First-principles data

As$_{2}$Na$_{6}$O$_{12}$Rb$_{3}$Sb (space group #23) | LAK (remark: doubtful: it includes the strain energy of another functional's geometry) | energy of mixing from RbNa2SbO4 and RbNa2AsO4 in the I-42m structure 3.481 meV/atom